Computed values

According to r2SCAN, TiTa15Pt16Ga16 (I-43m) has a density of 13.34 g/cm3, an energy above the convex hull of competing phases of 11 meV atom⁻¹, an E_coh of 6.12 eV per atom and a total density of states (TDOS) at E_F of 0.34 per eV per atom.
At the r2SCAN level, Mg8MoSn7Sb15Te(111) (P1) shows a surface energy per unit area of 0.49 J/m2.
According to r2SCAN, RbZr2Ir3Pd2Al2As2 (P-3m1) has a density of 9.21 g/cm3, an energy above the convex hull of competing phases of 29 meV atom⁻¹, an E_coh of 5.47 eV per atom and a total density of states (TDOS) at E_F of 0.27 per eV per atom.
According to r2SCAN+U, HfVO3 (R-3) has a highest magnetic moment on any atom of 2.22 μ_B, a spontaneous magnetization of 0.00 T and a lowest energy among non-FM spin configurations, referenced to FM of -113.3 meV per magnetic atom.